* Mg-doped monoclinic HfO₂ (P21/c) with 3.12% of cation sites doped, charge-compensating O vacancies on 1.56% of O sites and uncompensated O vacancies on a further 3.12%, zero pressure, one Hf₃₁MgO₆₁ SQS: PBEsol (remark: not checked against measurements) average clamped static dielectric constant 18.3, average high-frequency dielectric constant ε∞ 5.31, smallest principal component of the clamped static dielectric tensor 15.2, intermediate principal clamped static permittivity ε^S 18.9, greatest principal value of the static relative permittivity tensor at zero strain change 20.7
* O-deficient, Lu-doped monoclinic HfO₂ (P21/c), 6.25% of cation sites holding Lu and 1.56% of O sites empty for charge neutrality, +2% biaxial strain relative to the polar phase's (111) plane, lowest-energy orientation for this phase, one Hf₃₀Lu₂O₆₃ SQS cell: PBEsol (remark: not checked against measurements) average clamped static dielectric constant 18.9, ε⊥ at constant strain (long axis ≈55°, twofold axis ≈55° to the film normal, normal within the obtuse monoclinic angle) 19.4, average high-frequency dielectric constant ε∞ 5.04, smallest principal component of the clamped static dielectric tensor 15.8, intermediate principal clamped static permittivity ε^S 19.9, greatest principal value of the static relative permittivity tensor at zero strain change 21.0
* perovskite SrZrO3 with 2 Er for Zr and 1 O vacancy in 8 formula units, lowest arrangement found, stress-free, space group Pm, pseudocubic axes a ≤ b ≤ c, single domain at 0 K and fixed strain: PBEsol (remark: the same calculation in r2SCAN+rVV10 missed its lab check; the cell is polar, so this may be a frozen ferroelectric's response) isotropic average of the static dielectric tensor 33.0, static εr (E ∥ a) 40.1, static permittivity εb 28.9, static permittivity parallel to the c axis 30.0
* Al+Ta co-substituted Hf₀.₅Zr₀.₅O₂ with the tetragonal P42/nmc structure (cation-site fractions: 6.25% Al, 6.25% Ta), 0% biaxial strain relative to the polar phase's (001) plane, lowest-energy orientation for this phase, one Hf₁₄Zr₁₄Al₂Ta₂O₆₄ SQS cell: r2SCAN (remark: the same calculation in r2SCAN+rVV10 missed its lab check; the tetragonal cell is distorted, and is tetragonal only on average) average clamped static dielectric constant 33.0, static εzz at fixed strain, z along the film normal and the fourfold axis normal to z 40.2, smallest principal component of the clamped static dielectric tensor 18.3, intermediate principal clamped static permittivity ε^S 38.3, greatest principal value of the static relative permittivity tensor at zero strain change 42.5
* periodic (001) heterostructure of alternating BaTiO₃ and BaZrO₃ perovskite layers, 1 and 1 cation planes in turn, stress-free, space group Pmc21, pseudocubic axes a ≤ b, single domain at 0 K and fixed strain: LDA (remark: the same calculation in r2SCAN+rVV10 missed its lab check; the cell is polar, so this may be a frozen ferroelectric's response) isotropic average of the static dielectric tensor 41.6, out-of-plane static dielectric constant 57.4, static εr (E ∥ a) 33.7, static permittivity εb 33.7, static permittivity parallel to the c axis 57.4
* Cd-alloyed SrHfO₃ perovskite with 1 Cd on the Sr sublattice per 8 formula units, P-4m2, relaxed at zero stress, pseudocubic axes a ≤ b ≤ c, monodomain, mechanically clamped response at 0 K: PBEsol (remark: the same calculation in r2SCAN+rVV10 missed its lab check) isotropic average of the static dielectric tensor 45.9, static εr (E ∥ a) 43.7, static permittivity εb 43.7, static permittivity parallel to the c axis 50.1
* polar orthorhombic (Pca21) ZrO2 with Sc on 12.5% of the cation sites and compensating vacancies on 3.12% of the O sites, (111) film at 0% biaxial strain, one quasi-random Zr28Sc4O62 cell: LDA (remark: not checked against measurements; the polar phase is strongly distorted) average clamped static dielectric constant 37.1, εzz^S (static, z along the film normal) 34.9, average high-frequency dielectric constant ε∞ 5.39, κ along the long axis a (static, fixed strain) 22.5, clamped static relative permittivity along b 30.2, static dielectric constant along the polar c axis at fixed strain 58.7
* Sr+Nb co-substituted HfO₂ with the tetragonal P42/nmc structure (cation-site fractions: 6.25% Sr, 12.5% Nb), zero pressure, one Hf₂₆Nb₄Sr₂O₆₄ SQS: r2SCAN (remark: the same calculation in r2SCAN+rVV10 missed its lab check; the tetragonal cell is distorted, and is tetragonal only on average; linear only in small fields; functionals disagree widely) average clamped static dielectric constant 39.4, smallest principal component of the clamped static dielectric tensor 19.0, intermediate principal clamped static permittivity ε^S 44.4, greatest principal value of the static relative permittivity tensor at zero strain change 54.9
* monoclinic (P21/c) ZrO₂ with Sc on 6.25% of cation sites and H on 3.12% of anion sites, zero pressure, one Zr₃₀Sc₂O₆₂H₂ SQS: PBEsol average clamped static dielectric constant 19.9, smallest principal component of the clamped static dielectric tensor 16.7, intermediate principal clamped static permittivity ε^S 20.9, greatest principal value of the static relative permittivity tensor at zero strain change 22.3
* 8-formula-unit perovskite SrTiO₃ cell containing 2 Er in place of Ti and 1 vacant O site, minimum-energy configuration among those sampled, fully optimized, P1 symmetry, a ≤ b ≤ c in pseudocubic notation, monodomain, clamped-cell response at 0 K: LDA (remark: the same calculation in r2SCAN+rVV10 missed its lab check; the cell is polar, so this may be a frozen ferroelectric's response; omits the quantum motion that keeps real SrTiO3 non-polar) isotropic average of the static dielectric tensor 36.5, static εr (E ∥ a) 34.9, static permittivity εb 47.3, static permittivity parallel to the c axis 27.3
* Pca2₁ HfO₂ with La on 12.5% and Mo on 6.25% of the cation sites, zero pressure, one Hf₂₆La₄Mo₂O₆₄ SQS: HSE06 average clamped static dielectric constant 27.0, κ along the long axis a (static, fixed strain) 20.3, clamped static relative permittivity along b 31.0, static dielectric constant along the polar c axis at fixed strain 29.8
* perovskite cell of 8 BaTiO₃ units with co-substitution of 1 Ba by La and 1 Ti by Al, one special quasirandom structure, stress-free geometry, space group R3m, pseudocubic a ≤ b ≤ c, mechanically clamped single domain at 0 K: PBEsol (remark: the same calculation in r2SCAN+rVV10 missed its lab check; the cell is polar, so this may be a frozen ferroelectric's response) isotropic average of the static dielectric tensor 103, static εr (E ∥ a) 103, static permittivity εb 103, static permittivity parallel to the c axis 103
* B-doped rutile TiO₂ (3 B on Ti sites and 1 on interstitial sites per 16 f.u.), lowest-energy configuration found, relaxed to zero stress, space group P1, ideal rutile axes with a ≤ b, single domain at 0 K and constant strain: LDA (remark: the same calculation in r2SCAN+rVV10 missed its lab check; the rutile cell can't hold a distortion that may lower it; the cell is polar, so this may be a frozen ferroelectric's response; undoped rutile TiO2 comes out much too soft) isotropic average of the static dielectric tensor 55.9, static εr (E ∥ a) 55.9, static permittivity εb 57.7, static permittivity parallel to the c axis 53.9
* 8-formula-unit perovskite BaZrO₃ cell containing 2 In in place of Zr and 1 vacant O site, lowest-energy supercell configuration found, free of stress, orthorhombic Pmm2, pseudocubic cell edges a ≤ b ≤ c, single domain at 0 K, clamped cell: LDA (remark: the same calculation in r2SCAN+rVV10 missed its lab check; the cell is polar, so this may be a frozen ferroelectric's response) isotropic average of the static dielectric tensor 36.1, static εr (E ∥ a) 33.6, static permittivity εb 41.3, static permittivity parallel to the c axis 33.4
* rutile-structured TiO₂ with In-for-Ti and F-for-O substitutions (1 and 1, respectively, per 16-f.u. supercell), most stable configuration found, fully relaxed cell, monoclinic Cm, parent rutile axes with a ≤ b, monodomain, constant strain, T = 0 K: PBEsol (remark: the same calculation in r2SCAN+rVV10 missed its lab check; a very soft mode makes the permittivity uncertain along one axis; functionals disagree on how polar it is; the cell is polar, so this may be a frozen ferroelectric's response; undoped rutile TiO2 comes out much too soft) isotropic average of the static dielectric tensor 570, static εr (E ∥ a) 302, static permittivity εb 302, static permittivity parallel to the c axis 1100
* P42/nmc tetragonal Hf₀.₅Zr₀.₅O₂:(La,F), La on 12.5% of cation sites, F on 6.25% of anion sites, zero pressure, one Hf₁₄Zr₁₄La₄O₆₀F₄ SQS: r2SCAN+rVV10 (remark: this method missed its lab check; the tetragonal cell is distorted, and is tetragonal only on average) average clamped static dielectric constant 30.2, smallest principal component of the clamped static dielectric tensor 24.9, intermediate principal clamped static permittivity ε^S 31.4, greatest principal value of the static relative permittivity tensor at zero strain change 34.1
* tetragonal (P42/nmc) Hf0.5Zr0.5O2 with Y on 3.12% of the cation sites and F on 1.56% of the anion sites, stress-free, one quasi-random Zr16Hf15YO63F cell: r2SCAN+rVV10 (remark: this method missed its lab check; functionals disagree widely) average clamped static dielectric constant 62.9, smallest principal component of the clamped static dielectric tensor 18.0, intermediate principal clamped static permittivity ε^S 82.4, greatest principal value of the static relative permittivity tensor at zero strain change 88.5
* monoclinic (P21/c) HfO₂ with La on 12.5% of cation sites and F on 6.25% of anion sites, zero pressure, one Hf₂₈La₄O₆₀F₄ SQS: PBEsol average clamped static dielectric constant 19.4, smallest principal component of the clamped static dielectric tensor 17.3, intermediate principal clamped static permittivity ε^S 19.1, greatest principal value of the static relative permittivity tensor at zero strain change 21.8
* Ba+Mo co-substituted HfO₂ with the tetragonal P42/nmc structure (cation-site fractions: 3.12% Ba, 3.12% Mo), zero pressure, one Hf₃₀BaMoO₆₄ SQS: PBEsol (remark: the same calculation in r2SCAN+rVV10 missed its lab check; the tetragonal cell is distorted, and is tetragonal only on average; linear only in small fields; functionals disagree widely) average clamped static dielectric constant 46.3, smallest principal component of the clamped static dielectric tensor 21.4, intermediate principal clamped static permittivity ε^S 50.0, greatest principal value of the static relative permittivity tensor at zero strain change 67.4
* Pca2₁ ZrO₂ with Ca on 3.12% and W on 3.12% of the cation sites, zero pressure, one Zr₃₀CaWO₆₄ SQS: HSE06 average clamped static dielectric constant 26.0, κ along the long axis a (static, fixed strain) 21.5, clamped static relative permittivity along b 28.0, static dielectric constant along the polar c axis at fixed strain 28.6
* RP-phase Ca₄Hf₃O₁₀, (001) epilayer, in-plane strain +2%, space group P21/c, Ruddlesden-Popper prototype axes a ≤ b, monodomain, strain clamped, T = 0 K: LDA (remark: not checked against measurements; the Ruddlesden-Popper cell can't hold tilts that may lower it) isotropic average of the static dielectric tensor 25.5, static εr perpendicular to the film surface 20.5, static εr (E ∥ a) 28.0, static permittivity εb 28.0, static permittivity parallel to the c axis 20.5
* t-phase ZrO₂ (space group P42/nmc) with 6.25 cation% Sn, 0% biaxial strain relative to the polar phase's (111) plane, lowest-energy orientation for this phase, one Zr₃₀Sn₂O₆₄ SQS cell: r2SCAN+rVV10 (remark: this method missed its lab check) average clamped static dielectric constant 52.6, out-of-plane static dielectric constant (constant strain, fourfold axis ~55° from the surface normal) 55.6, smallest principal component of the clamped static dielectric tensor 18.6, intermediate principal clamped static permittivity ε^S 63.8, greatest principal value of the static relative permittivity tensor at zero strain change 75.4
* polar orthorhombic (Pca21) Hf0.5Zr0.5O2 with Mg on 6.25% of the cation sites and Ta on 12.5% of the cation sites, stress-free, one quasi-random Hf13Zr13Ta4Mg2O64 cell: PBEsol average clamped static dielectric constant 25.0, κ along the long axis a (static, fixed strain) 22.0, clamped static relative permittivity along b 27.5, static dielectric constant along the polar c axis at fixed strain 25.5
* Li-doped tetragonal (P42/nmc) HfO₂ with Li on 6.25% of cation sites and compensating vacancies on 4.69% of O sites, zero pressure, one Hf₃₀Li₂O₆₁ SQS: LDA (remark: the same calculation in r2SCAN+rVV10 missed its lab check; the tetragonal cell is distorted, and is tetragonal only on average) average clamped static dielectric constant 34.4, smallest principal component of the clamped static dielectric tensor 22.3, intermediate principal clamped static permittivity ε^S 23.8, greatest principal value of the static relative permittivity tensor at zero strain change 57.2
* centrosymmetric tetragonal P42/nmc HfO₂ with Se on 1.56% of the anion positions, Hf₃₂O₆₃Se supercell, zero stress: LDA (remark: the same calculation in r2SCAN+rVV10 missed its lab check; the tetragonal cell is distorted, and is tetragonal only on average; the cell is held, and may deform if free) average clamped static dielectric constant 32.1, smallest principal component of the clamped static dielectric tensor 18.9, intermediate principal clamped static permittivity ε^S 35.5, greatest principal value of the static relative permittivity tensor at zero strain change 41.9
* polar orthorhombic (Pca21) ZrO2 with Al on 6.25% of the cation sites and Cl on 3.12% of the anion sites, stress-free, one quasi-random Zr30Al2O62Cl2 cell: LDA average clamped static dielectric constant 25.6, κ along the long axis a (static, fixed strain) 20.1, clamped static relative permittivity along b 27.3, static dielectric constant along the polar c axis at fixed strain 29.4
* HfO₂:Sc,Mo (12.5 and 6.25 cat%, respectively) in the monoclinic P21/c phase, zero pressure, one Hf₂₆Sc₄Mo₂O₆₄ SQS: PBEsol average clamped static dielectric constant 20.0, smallest principal component of the clamped static dielectric tensor 16.1, intermediate principal clamped static permittivity ε^S 20.7, greatest principal value of the static relative permittivity tensor at zero strain change 23.3
* polar orthorhombic (Pca21) HfO2 with Ba on 6.25% of the cation sites and W on 6.25% of the cation sites, stress-free, one quasi-random Hf28Ba2W2O64 cell: LDA average clamped static dielectric constant 25.2, κ along the long axis a (static, fixed strain) 22.1, clamped static relative permittivity along b 28.9, static dielectric constant along the polar c axis at fixed strain 24.6
* rutile TiO₂ with 1 Ti replaced by La and 1 by Sb in a supercell of 16 formula units, lowest-energy configuration found, relaxed to zero stress, space group P1, ideal rutile axes with a ≤ b, single domain at 0 K and constant strain: LDA (remark: the same calculation in r2SCAN+rVV10 missed its lab check; the rutile cell is partly reconstructed; the rutile cell can't hold a distortion that may lower it; a very soft mode makes the permittivity uncertain along one axis; functionals disagree over twofold along one direction; the cell is polar, so this may be a frozen ferroelectric's response; undoped rutile TiO2 comes out much too soft) isotropic average of the static dielectric tensor 211, static εr (E ∥ a) 106, static permittivity εb 111, static permittivity parallel to the c axis 415
* Ce-doped rutile TiO₂ (1 Ce replacing Ti in 16 formula units), stress-free, space group Cm, the ideal rutile cell's axes a ≤ b, single domain at 0 K and fixed strain: PBEsol (remark: the same calculation in r2SCAN+rVV10 missed its lab check; the rutile cell can't hold a distortion that may lower it; a very soft mode makes the permittivity uncertain along one axis; functionals disagree over twofold along one direction; functionals disagree on how polar it is; the cell is polar, so this may be a frozen ferroelectric's response; its symmetry isn't settled; undoped rutile TiO2 comes out much too soft) isotropic average of the static dielectric tensor 377, static εr (E ∥ a) 480, static permittivity εb 480, static permittivity parallel to the c axis 170
* polar orthorhombic (Pca21) ZrO2 with La on 3.12% of the cation sites and H on 1.56% of the anion sites, stress-free, one quasi-random Zr31LaO63H cell: r2SCAN average clamped static dielectric constant 26.0, κ along the long axis a (static, fixed strain) 21.9, clamped static relative permittivity along b 28.0, static dielectric constant along the polar c axis at fixed strain 28.0
* Pca2₁ Hf₀.₅Zr₀.₅O₂ with Sr on 6.25% and W on 6.25% of the cation sites, zero pressure, one Hf₁₄Zr₁₄Sr₂W₂O₆₄ SQS: LDA average clamped static dielectric constant 25.0, κ along the long axis a (static, fixed strain) 21.7, clamped static relative permittivity along b 27.8, static dielectric constant along the polar c axis at fixed strain 25.6